Calculated properties

Experiment gives HfS2 (P-3m1) a density of 6.03 g/cm³. When 1T-hafnium disulfide is calculated with vdW-DF3-opt2, the density is 6.14 g/cm³ and the energy above competing phases is -66 meV/atom.